{"formula": "hydroxylated (101) surface of α-cristobalite SiO2, 4.9 OH nm⁻², all single silanols", "case": "reaction O-SiMe3* + ZrCp(NMe2)3 → O-Zr(C5H5)(NMe2)2* + SiMe3(NMe2) (inhibitor's displacement; following O-H* + SiMe3(NMe2) → O-SiMe3* + HNMe2; the grafted Si is bonded to one O of the surface), lateral cell area of 1.63 nm²", "xc": "r2SCAN+rVV10", "ΔZPE‡ (transition state minus adsorbed state) [eV]": -0.04, "zero-point vibrational energy (ZPVE) correction to the TS energy, relative to the separated reactants [eV]": -0.04, "change in the pre-reaction adsorption energy on including ZPE [eV]": 0.00, "zero-point correction to ΔE_rxn, from the separated reactants to the separated products [eV]": 0.00}
{"formula": "otherwise H-covered Si(001)-2×1 with rebonded SB steps", "case": "reaction SiH3CH3(g) → SiH3* + CH3* (dissociative adsorption) at two neighbouring rebonded atoms at a step's foot (bare Si and bare Si), 4.73 nm² cell", "xc": "r2SCAN+rVV10", "ΔZPE‡ (transition state minus adsorbed state) [eV]": -0.03, "zero-point vibrational energy (ZPVE) correction to the TS energy, relative to the separated reactants [eV]": -0.02, "change in the pre-reaction adsorption energy on including ZPE [eV]": 0.01, "ZPE correction to the reaction energy, separated reactants → product [eV]": 0.03}
{"formula": "Si(001)-(2×1):H surface, apart from the reacting sites", "case": "reaction Si3H8(g) → Si2H5* + SiH3* (dissociative adsorption; Si2H5 goes to the Si atom and SiH3 to the Ge atom) at neighbouring atoms of two dimers in one row (bare Si and bare Ge), lateral cell area of 2.36 nm²", "xc": "r2SCAN+rVV10", "ΔZPE‡ (transition state minus adsorbed state) [eV]": 0.01, "zero-point vibrational energy (ZPVE) correction to the TS energy, relative to the separated reactants [eV]": 0.02, "change in the pre-reaction adsorption energy on including ZPE [eV]": 0.02, "ZPE correction to the reaction energy, separated reactants → product [eV]": 0.06}